First-principles data

Crystal & Theory & Closest Si(ads)–Sc(surf) contact [Å] & Closest H(ads)–Sc(surf) contact [Å] & Longest Si-H bond length in the adsorbate [Å] \\
\hline
adsorbed SiH3 on Sc–Si-terminated ScSi(010) (lattice constants ordered c < a < b) & rev-vdW-DF2 & 2.82 & 2.09 & 1.57 \\